Calculated properties

| compound | space group | system | method | V/N [Å³ per atom] |
|---|---|---|---|---|
| AgLuOTe | P4/nmm, No. 129 | - | r²SCAN+rVV10 | 19 |
| Os2Re3V3B4 | P1, No. 1 | spin polarisation off | r²SCAN | 11 |